formula	space group	case	theory	average DOS within approximately ±0.2 eV of the Fermi level [states/eV per atom]
HfSnS$_{4}$	C2/m	+1.5% equibiaxial strain in (100)	DFT-LDA	0.112